Crystal, System, Method, Remark, Isotropic ²⁹Si hyperfine coupling a [MHz], Axial ²⁹Si hyperfine coupling b (A∥ = a + 2b) [MHz]
4H-carborundum, "B_C–Ge_Si center, 4H polytype, charge 0, spin 1/2, on the hexagonal site of Si and the quasi-cubic site of C, about C1 symmetry, nucleus: Si with 3 C at 1.87 to 1.90 Å and 1 B at 1.98 Å, 1.98 Å from the atom with the most spin", r²SCAN on HSE06 geometries, the isotropic part lacks core polarization, -22.6, -16.6